First-principles data

Formula & Symmetry & Case & Functional & Remark & Result \\
\hline
HNMe2 adsorbed on amorphous Al2O3 with 7.2 OH per nm² & - & not dissociated, surface concentration 0.90E14 cm-2 & r2SCAN+rVV10 & one small patch, and a learned potential made the glass; the surface is metastable, as it has a lower form & net Bader charge on the adsorbate 0.03 e; vacuum level shift on adsorption -0.62 eV \\
non-crystalline SiO$_{2}$ with 4.1 surface OH groups per square nanometer & - & reaction BuCCH → C6H10(HO)* (in which the surface's Si-O bond parts, with what it took from the surface in brackets; BuCCH = 1-hexyne), 1.45 nm² supercell & r2SCAN+rVV10 & not checked against measurements; one patch of a glass that a learned potential made; the slab has a lower form & reaction energy (from the separated reactants to the adsorbed products) -0.78 eV \\
unsupported 8-cation-layer ZrO$_{2}$ (100) slab cleaved from the tetragonal P42/nmc phase & - & Miller indices referred to a 3.6 × 3.6 × 5.2 Å cell, under +3% biaxial strain, clean surfaces & r2SCAN+rVV10 & this method missed its lab check; the film left that phase as it relaxed, and what it became depends on the search & change from the bulk in the spacing between cation layers 1 and 2 (counted from the surface, mean of both faces) -39.5 %; change from the bulk in the spacing between cation layers 2 and 3 (counted from the surface, mean of both faces) 43.0 %; change from the bulk in the spacing between cation layers 3 and 4 (counted from the surface, mean of both faces) -31.1 %; change from the bulk in the spacing between cation layers 4 and 5 (counted from the surface, mean of both faces) 37.4 % \\
pristine Mo(110) & - & one impact of a neutral 25 eV Ar atom, incident along the normal, on a line that passes 1.56 Å from Mo at the top and 1.68 Å from Mo at the top, slab at 0 K & r2SCAN molecular dynamics & one trajectory, not a mean & kinetic energy of the atoms that stay (at the run's end, after 499 fs) 5.38 eV; gain in potential energy (at the run's end, after 499 fs) 8.04 eV; energy carried off by the damping that stands for the surrounding solid (at the run's end, after 499 fs) 9.50 eV \\
the aqueous cleavage of the P-O bond of PO(OH)2-OPO(OH)2 (a cluster model of phosphosilicate glass) by acid hydrolysis with H3O⁺ & - & 3 further explicit waters, etchant at 1 mol/L, associative path & LC-ωPBE-D3(BJ)/SMD//B3LYP-D4 & this method missed its lab check; probably too high, as the hydronium must stay beside the bond & Gibbs energy of the reactant complex relative to the separated reactants (25 °C) -9.3 kJ/mol; Gibbs energy of the intermediate relative to the separated reactants (adduct, 25 °C) 73.2 kJ/mol; Gibbs energy of the second transition state relative to the separated reactants (P-O breaks and 3 H transfers, 25 °C) 73.6 kJ/mol; Gibbs energy of the product complex relative to the separated reactants (25 °C) -22.4 kJ/mol \\
amorphous In-Zn-O with In:Zn = 2:1 & - & Zn atom (bonded to 4 O at 1.90 to 2.08 Å), no defects, quench #2 & LAK on r2SCAN geometries & such values missed their lab check; a learned potential made the glass; the sign means little, as η is near 1 & quadrupole coupling C_Q of ⁶⁷Zn 24.7 MHz \\
fourth transition state in the aqueous cleavage of the Si-Ge bond of SiH2(GeH3)-GeH3 (a cluster model of SiGe) by F⁻ & - & 3 further explicit waters, etchant at 1 mol/L, associative path; at this point: H transfer & B3LYP-D4/C-PCM & - & Si-Ge distance (bond to the leaving group) 4.232 Å; magnitude of the imaginary frequency 1262 cm-1 \\
amorphous Ga-Zn-O with Ga:Zn = 1:5 & - & O atom (bonded to 4 Zn; 3.74 Å from the defect) at an O vacancy (charge +2; the missing O was bonded to 4 Zn; nearest metals Zn at 2.4 Å, Zn at 2.5 Å, Zn at 2.5 Å, Zn at 2.7 Å and Zn at 3.6 Å) & r2SCAN & not checked against measurements; a learned potential made the glass; without the cell's charged background, about 0.2 eV higher per unit of positive charge; with the core hole its sign may differ & initial-state O 1s binding-energy shift (relative to its element's mean in the defect-free film) 0.60 eV; initial-state O 1s binding-energy shift (relative to the same atom without the defect) 0.44 eV \\
gas-phase dissociative electron attachment e⁻ + SnMe(SiH3) → SnMe⁻ + SiH3 & - & - & r2SCAN-D4//ωB97X-D3(BJ) & not checked against measurements & thermochemical threshold energy at 0 K 1.01 eV \\
amorphous In-Ga-Zn oxide (In:Ga:Zn = 2:2:1) & - & O atom (bonded to 1 In, 1 Ga and 1 Zn at 1.80 to 2.09 Å) (the lower in coupling of 2 such), defect-free, quenched sample 4 & LAK on r2SCAN geometries & such values missed their lab check; a learned potential made the glass & quadrupole coupling C_Q of ¹⁷O 4.36 MHz \\
Al(CH$_{3}$)Cl(a) → AlCl(a) + CH$_{3}$(a) on the tungsten (110) surface & - & - & harmonic transition-state theory on rev-vdW-DF2 & this method missed its lab check on barriers; a bond is so stretched that an adsorbate may be little more than its pieces; the barrier may be far too high, as the path may not begin at the reactant's lowest pose & log10 of the forward rate constant in s⁻¹ (200 °C) 6.0; log10 of the forward rate constant in s⁻¹ (300 °C) 7.1; log10 of the forward rate constant in s⁻¹ (400 °C) 7.8 \\
amorphous In-Zn oxide (In:Zn = 1:3) & - & Zn atom (bonded to 4 O; 3.78 Å from the defect) at an O vacancy holding one H (charge +1; as H on metal; the missing O was bonded to 1 In and 3 Zn; nearest metals Zn at 2.0 Å, Zn at 2.0 Å, In at 2.4 Å, Zn at 2.4 Å and Zn at 3.2 Å) & HSE06 on r2SCAN geometries & such values missed their lab check; a learned potential made the glass & quadrupole coupling C_Q of ⁶⁷Zn -13.1 MHz \\
gaseous ZnCl(OAc) & - & name: (acetato)chlorozinc & ωB97M-V//ωB97X-D3(BJ) & - & O 2p share of the orbital emptied by vertical ionization 57 %; Cl 3p share of the orbital emptied by vertical ionization 35 %; Zn 3d share of the orbital emptied by vertical ionization 6 %; root-mean-square radius of the orbital emptied by vertical ionization 2.2 Å \\
titanium nitride (TiN) & Fm$\bar{3}$m, no. 225 & equitriaxial tensile stress state & r2SCAN & run without spin, though a magnetic state lies lower at the highest stress; past the first instability in r2SCAN & strain energy (at 18% mean linear strain) 1496.7 meV/atom; strain energy (at 20% mean linear strain) 1749.2 meV/atom; strain energy (at 22% mean linear strain) 2005.6 meV/atom \\
the gas-phase dissociative electron attachment e⁻ + Ir(chd) → Ir⁻ + chd & - & chd: 1,3-cyclohexadiene & CCSD(T)//ωB97X-D3(BJ) & not checked against measurements; some of this molecule's thresholds have a large triples correction & thermochemical threshold energy at 0 K 0.80 eV \\
pristine Cu(111) & - & reaction [C4H9S]* + HfI4 → I* + [C4H9S]HfI3 at a full inhibitor layer of butanethiol (bound by BuSH → C4H9S* + ½ H2; 6.1 per nm²), in-plane cell area 1.48 nm², pressure of the gas 10 Pa & transition-state theory on r2SCAN+rVV10 & not checked against measurements; a higher saddle may lie on the way; a surface atom is drawn up, over an unknown barrier; an inhibitor lifts off the surface, over an unknown barrier; from a constrained structure, not a true saddle; includes a rearrangement of the surface; the top may be a constrained point on the way into the layer; with estimated vibrations & log10 of the net rate per site in s⁻¹, ignoring competing reactions (150 °C) -31.4; log10 of the net rate per site in s⁻¹, ignoring competing reactions (250 °C) -25.7; log10 of the net rate per site in s⁻¹, ignoring competing reactions (350 °C) -21.7 \\